Simulation summary

formula & symmetry & theory & largest single-site spin moment (m$_{max}$) [μB] \\
\hline
rubidium iron zinc fluoride Rb$_2$FeZnF$_6$ & R3m & PBE+U & 3.780 \\